First-principles data

Ta-W-Mo compound Ta3W6Mo2 [C2/m] | r2SCAN+rVV10 (remark: doubtful: it includes the strain energy of another functional's geometry) | ΔE_f -0.1 eV per atom
CaAt2 [P-3m1] | rev-vdW-DF2 | ΔE_f -1.6 eV per atom
lutetium tungsten oxide LuWO4 [I41/a] | DFT-PBEsol | ΔE_f -2.7 eV per atom
Sr-Pt-Au-Zn compound Sr2PtAuZn12 [I4/mmm] | r2SCAN+SOC | ΔE_f -0.2 eV per atom
lead zirconium tin oxide Pb2ZrSnO6 [Pmm2] | DFT-HSE06 (remark: doubtful: it includes the strain energy of another functional's geometry) | ΔE_f -2.0 eV per atom
Sr2CuWO6 [C2/m] | DFT (LDA) (remark: doubtful: it includes the strain energy of another functional's geometry) | ΔE_f -2.7 eV per atom
Mn-Fe-Cd compound MnFe5Cd4 [P4/mmm] | DFT-PBEsol | ΔE_f 0.3 eV per atom
In7As3Sb4 [R3] | DFT-r2SCAN | ΔE_f -0.3 eV per atom